First-principles data

When SmScSe3 in Pnma is calculated with hybrid DFT (HSE06) (remark: 4f moments left out), the magnetization M is 0.0 μB per atom. When hexagonal gadolinium indate (temperature: 400) is calculated with DFT (PBEsol) (remark: without scattering by spins), the largest eigenvalue of the κ$_{l}$ tensor at 400 K (Peierls–Boltzmann equation, DFT-PBEsol) is 9.00 W m-1 K-1, the average lattice thermal conductivity of the isotopically pure crystal at 400 K (BTE, PBEsol) is 8.44 W m-1 K-1, the κ$_{L}$ along a at 400 K (PBEsol, phonon BTE) is 7.97 W m-1 K-1, the κ$_{ph}$,b (400 K, PBEsol BTE) is 7.97 W m-1 K-1 and the κ$_{lat}$,c (400 K, BTE, PBEsol) is 9.00 W m-1 K-1. We ran r²SCAN, for one domain at 0 K on aluminum iodate in No. 173 and found that its magnitude of d$_{33}$ along [001] is 35.9 pC/N. When GaAl$_{4}$Sb$_{5}$ in No. 44 is calculated with a calculation of effective masses (r²SCAN on HSE06's structure, without spin-orbit coupling), the vertical energy spacing from the valence band edge to the next band below is 0.01 eV. When Ta$_{3}$Ni$_{7}$ in No. 2 is calculated with Meep, on r²SCAN+rVV10, the extinction ratio of the wire grid at 193 nm is 17.0 dB and the wire-grid polarizer transmittance at 193 nm is 33 %. When Rb2Ce3O6 in C2/m is calculated with DFT (r2SCAN), the E$_{f}$ is -3.1 eV/atom. We ran DFT (r2SCAN) on tetragonal DyIr2Si2 in P4/nmm and found that its Fermi-surface variation of the superconducting energy gap Δ calculated with r2SCAN is 41 %, its intrinsic coherence length ξ$_{0}$ from r²SCAN is 202 nm, its intrinsic London penetration depth calculated with r²SCAN is 60 nm, its λ$_{ep}$⟨(ħω)²⟩ with the r²SCAN functional is 245 meV² and its logarithmic moment ω$_{log}$ of the Eliashberg spectral function at the r2SCAN level is 12.4 meV. When cubic cadmium peroxide in No. 205 is calculated with r²SCANh, the E$_{f}$ is -0.7 eV/atom.